First-principles data

With ωB97M-V//ωB97X-D3(BJ), we obtain for the gas-phase reaction HfHCl₃⁻ → HfHCl₂ + Cl⁻ (remark: not checked against measurements) an E_diss at 0 K of 2.82 eV.
Calculations on the gas-phase dissociative electron attachment e⁻ + Te(NH2) → Te + NH2⁻ with ωB97M-V//ωB97X-D3(BJ) (remark: not checked against measurements) yield a reaction threshold energy from thermochemistry at 0 K of 1.57 eV.
Calculations on an O atom (bonded to 1 In, 1 Ga and 1 Zn; to 1 In, 1 Ga and 2 Zn without the defect; 2.22 Å from the defect) at an O vacancy holding one H (charge +1; as H on metal; the missing O was bonded to 2 In and 1 Ga; nearest metals In at 2.0 Å, Ga at 2.0 Å, In at 2.1 Å, Ga at 3.0 Å and In at 3.5 Å) in amorphous InGaZnO4 of low density (5.24 g/cm³) with LAK on r²SCAN geometries (remark: such values missed their lab check; a learned potential made the glass; the sign means little, as η is near 1) yield a ¹⁷O NMR quadrupolar coupling parameter C_Q of -3.33 MHz.
With LDA on r²SCAN+rVV10 geometries, we obtain for a freestanding (112)-oriented tetragonal Hf₀.₅Zr₀.₅O₂ (P42/nmc) thin film with a thickness of 8 cation layers (orientation given in the axes of a 3.6 × 3.6 × 5.2 Å cell, Hf planes alternating with Zr planes, 3 HCl per surface, in-plane cell area 37 Å²) (remark: not checked against measurements; it may have no barrier to the lower form; sensitive to the arrangement of H; only metastable) a magnitude of the vacuum potential step across the slab of 0.02 eV.
Calculations on gaseous CFBrI (name: bromofluoroiodomethyl radical) with CCSD(T)//ωB97X-D3(BJ) (remark: not checked against measurements) yield a vertical ionisation energy (VIE) of 8.42 eV, an EA_vert of 1.06 eV, an adiabatic EA of 2.45 eV and a vertical electron detachment energy of the anion of 3.37 eV.
With r²SCAN+rVV10, we obtain for a surface F atom (bonded to 4 Y; 1.6 Å below the surface's top heavy atom) of fluorinated bixbyite Y2O3(111), with 9.3 F per nm² (remark: one of several forms of this termination) a shortest F–Y bond of 2.26 Å and a longest F–Y bond of 2.82 Å.
With DD-PBE0, we obtain for one extra H2O molecule (intact or dissociated into two OH groups) in amorphous In-Ga-Zn-O (In:Ga:Zn = 2:1:1) (at a site beside a void where it rests at charge 0 as two hydroxyls, with O bonded to Ga at 1.86 Å, Zn at 1.95 Å, and O bonded to Ga at 2.03 Å, Zn at 2.05 Å, In at 2.21 Å, Fermi level at the conduction band minimum, against water vapour) (remark: a learned potential made the glass; not checked against measurements, and a related check on crystals missed; without dispersion; one site in one model) an E_form, charge state 0 of -0.59 eV.
Calculations on 3C-SiC (F-43m) with As on 3.7% of the Si sites (1.8×10²¹ cm⁻³) (periodic array of neutral dopants, at the undoped r2SCAN lattice, no spin-orbit coupling) with DFT-r2SCAN (remark: not checked against measurements) yield a ratio of free-electron concentration to dopant concentration of 1.
With r²SCAN+rVV10 on rescaled rev-vdW-DF2 geometries, we obtain for a single Al_Si defect 4.1 Å beneath the Si-terminated NbSi₂(101̄2) surface (remark: the same calculation in rev-vdW-DF2 missed its lab check on pure metals) an E_sub (Al replacing Si, solid Al and Si as references) of 0.34 eV.
Calculations on the NH₃ adsorbate on Rh(111) with optB88-vdW//rev-vdW-DF2 (remark: the same calculation in rev-vdW-DF2 missed its lab check on binding energies) yield a harmonic Gibbs free energy of adsorption at 10 Pa and 200 °C of 0.01 eV, a harmonic Gibbs free energy of adsorption at 10 Pa and 300 °C of 0.22 eV and a harmonic Gibbs free energy of adsorption at 10 Pa and 400 °C of 0.44 eV.
Calculations on B atom adsorbed on the Al/Rh-terminated (110) surface of RhAl with r²SCAN+rVV10//rev-vdW-DF2 (remark: the same calculation in rev-vdW-DF2 missed its lab check) yield a formation energy relative to BH₃(g) and H₂(g) of -0.61 eV.
Calculations on an N dangling bond (backed by two Si) near the interface of Si3N4 on the polar faces of Al0.25Ga0.75N (5.5 Å into the amorphous Si3N4 from interface 1, the metal face, (0001), of Al0.25Ga0.75N against Si3N4, total charge 0, reaction: N• + H2 → N-H + H) with HISS (remark: one path at one site in one model; an end point may not be fully relaxed; the path dips below its end; not checked against measurements) yield a final-state energy relative to the isolated neutral dangling bond and gas-phase H₂ of 0.02 eV.
With r²SCAN+rVV10, we obtain for wurtzite GaN alloyed with Be and Ti at 8.33% and 8.33% of the cation sites, respectively (fully relaxed, single Ga₄₀Be₄Ti₄N₄₈ SQS) an effective number of nearest neighbors of N of 3.9 and a d_mean(N), bond length of 1.928 Å.
Calculations on gaseous MoCl3Br2⁻ (triplet, anion of: dibromotrichloromolybdenum) with ωB97M-V//ωB97X-D3(BJ) (remark: the singlet is spin-contaminated, so the true gap is probably about twice this) yield a singlet energy relative to the triplet (without ZPE) of 0.48 eV.
Calculations on the model's 15 O atoms bonded to two Zr and one Hf in the amorphous Hf0.5Zr0.5O2 in a stack of amorphous Hf0.5Zr0.5O2 on amorphous SiO2 with PBEsol on HSE06 geometries (remark: atoms' shifts narrowly missed their lab check; one small model of the interface) yield a site-averaged O 1s XPS binding energy shift from the mean peak position inside the amorphous Hf₀.₅Zr₀.₅O₂ (initial-state approximation) of 0.07 eV, a lowest initial-state contribution to the oxygen 1s chemical shift from the mean peak position inside the amorphous Hf₀.₅Zr₀.₅O₂ of -0.17 eV and a highest initial-state O 1s CLS from the average line in the interior of the amorphous Hf₀.₅Zr₀.₅O₂ of 0.28 eV.
With PW6B95-D3(BJ)//ωB97X-D3(BJ), we obtain for the complex between the products Rh(HCOO)(CO)₂ and CH₃CHCH₂ of the gas-phase Rh(CH₂CHCH₂)(CO)₂ + HCOOH protolysis (S = 0) (remark: not checked against measurements) a relative enthalpy at 298 K (vs. separated reactants) of -43.9 kJ/mol.
With optB88-vdW//rev-vdW-DF2, we obtain for the W(C₂H₄) adsorbate on W(110) (remark: the same calculation in rev-vdW-DF2 missed its lab check) a formation energy with W(s), CH₄(g) and H₂(g) as reference states of 1.95 eV.
With DFT-r2SCAN, we obtain for an O dangling bond (backed by one Si) near the interface of SiO2 on Si(111) (4.2 Å into the a-SiO₂ from interface 1) (remark: one site in one model; one charge is only metastable; the defect moves or rebonds away from this site; the same calculation in HSE06 missed its lab check) an E_t − E_v (+1/-1), Si of 1.02 eV.
With r²SCAN+rVV10, we obtain for a surface Mo atom (bonded to 10 Mo, and to Cl and Al of the adsorbate; level with the adsorbate-free surface's top heavy atom) beside intact adsorbed AlMe2Cl on uncovered (110) face of molybdenum (surface concentration Γ = 0.89 nm⁻²) (remark: at best metastable, as a reacted form is lower) a smallest bonded Mo–Mo distance of 2.67 Å, a Mo-Mo bond length (max) of 3.18 Å, a Mo–Cl bond length to the adsorbate of 2.60 Å and a Mo–Al bond length to the adsorbate of 2.74 Å.
Calculations on boron in an interstitial position in 4H-silicon carbide (spin state with total moment 1 μB for defect charge +2 and 0 μB for defect charge +1) with HISS (remark: other motions may carry the capture; such barriers missed their lab check, and real ones can be far lower) yield a nonradiative electron capture barrier in the Marcus approximation, charge state +2 before capture of 0.64 eV.
Calculations on a surface Ti atom (bonded to 5 N, and to O of the adsorbate; 0.1 Å below the adsorbate-free surface's top heavy atom; one of 2 alike) beside reacted CF3COOH (split into C2F3O2 (on Ti) and H (on N)) on bare TiN(100) (coverage 0.86 per nm²) with r²SCAN on r²SCAN+rVV10 geometries (remark: other products may be lower) yield a Ti Bader charge (ground state) of 1.90 e and a Q_Bader of Ti (final state, incl. core-hole charge) of 1.52 e.
With DFT-r2SCAN, we obtain for Heusler Ni2ZrIn (Fm-3m) (r2SCAN structure) a specific Sharvin conductance, (001) plane of 0.644 ×10¹⁵ S/m², a specific Sharvin conductance, (110) plane of 0.700 ×10¹⁵ S/m² and a specific Sharvin conductance, (111) plane of 0.752 ×10¹⁵ S/m².
Calculations on wurtzite GaN alloyed with Li and Ti at 12.5% and 25% of the cation sites, respectively (stress-free, Ga₃₀Ti₁₂Li₆N₄₈ SQS supercell, one configuration, monodomain) with DFT-HSE06 (remark: not checked against measurements) yield an elastic stiffness C11 of 282 GPa, an elastic stiffness C12 of 122 GPa, an elastic stiffness C13 of 101 GPa, an elastic stiffness C33 of 234 GPa and an elastic stiffness C44 of 81 GPa.
With DFT-r2SCAN, we obtain for O-vacancy defect near the interface of an amorphous HfO₂ film on amorphous In₂O₃ (interface 2, depth 2.6 Å into a-In₂O₃, 4 indium neighbors) (remark: one site in one model; shallow levels aren't counted; a lower structure may be missing) a stable charge q between the valence and conduction band edges of a-In₂O₃ of 2 e.
With RPBE-D3//r²SCAN+rVV10, we obtain for CO/m-ZrO₂(1̄11) (clean surface) (adsorbed without dissociation, 0.75/nm²) an energy of adsorption, negative when adsorption is favorable of -0.39 eV.
With RPBE, we obtain for C at the asymmetric 52.2° grain boundary (3 -4 0)/(2 -11 10) (Σ75) in CsCl-type NiAl (lowest arrangement found, 1.63 solute atoms per nm²) (remark: not checked against measurements; the solute changed the boundary's structure) an avg. per-solute segregation energy (ref. ground-state site in bulk NiAl, negative = attractive) of -1.66 eV.
With ωB97M-V//ωB97X-D3(BJ), we obtain for the gas-phase dissociative electron attachment e⁻ + ZnEt(iBu) → ZnEt⁻ + iBu (remark: not checked against measurements) a reaction threshold energy from thermochemistry at 0 K of 2.17 eV.
With DFT-r2SCAN, we obtain for Gd- and Ta-codoped o-ZrO₂ (Pca2₁), Gd at 3.12% and Ta at 3.12% of the cation sublattice (fully relaxed, single Zr₃₀GdTaO₆₄ SQS) (remark: not checked against measurements) a unit-cell dimension a of 5.293 Å, a b lattice parameter of 5.079 Å and a unit-cell parameter c of 5.105 Å.
Calculations on a Zn atom (bonded to 5 O; 3.94 Å from the defect) at interstitial H (charge -1; as a hydroxyl; nearest metals Zn at 2.4 Å, Ga at 2.5 Å, Zn at 2.6 Å, Ga at 2.7 Å and Zn at 2.7 Å) in amorphous mixed oxide of indium, gallium and zinc in the atomic proportions 1:2:1 with DFT-r2SCAN (remark: such values missed their lab check; a learned potential made the glass; it may ionize in a larger cell; metals trap two of the electrons, and in HSE06 such forms are almost never as stable as charge +1) yield a QCC C_Q for Zn-67 of 17.4 MHz and an electric field gradient asymmetry parameter of 0.24.
With LAK, we obtain for In2 Mg5 (No. 72) (crystal structure from r2SCAN, cell edges c, a, b in order of increasing length) a ρ₀λ product along a (constant mean free path approximation) of 15.3 ×10⁻¹⁶ Ω m², a product of bulk resistivity and electron mean free path for current along b, with constant mean free path of 14.0 ×10⁻¹⁶ Ω m², a ρ₀λ product along c (constant mean free path approximation) of 16.2 ×10⁻¹⁶ Ω m² and a ρ×λ figure of merit (constant mean free path, from the isotropic average of the conductivity tensor) of 15.1 ×10⁻¹⁶ Ω m².
With r²SCAN+rVV10//rev-vdW-DF2, we obtain for the (011) surface of TiSi (Pnma) (outer planes as cut: Si2/Ti2/Ti2/Si2 at depths of 0.0/0.8/1.5/2.3 Å, axes: 6.5 × 3.6 × 5.0 Å) (remark: not checked against measurements) a surface energy of 2.40 J/m².
With DFT-r2SCAN, we obtain for a silicon dopant on a gallium site neighboring a missing arsenic atom in zinc-blende gallium(III) arsenide (No. 216) (total spin moment of 0 μB in the +2 charge state and 1 μB in the +1 charge state, with a metastable structure in the +2 charge state) (remark: one charge is never the lowest (negative U); the pair isn't bound at some charges; such values missed their lab check) a relaxation energy in charge state +2, from the equilibrium geometry of charge state +1 of 0.72 eV and a relaxation energy in charge state +1, from the equilibrium geometry of charge state +2 of 0.35 eV.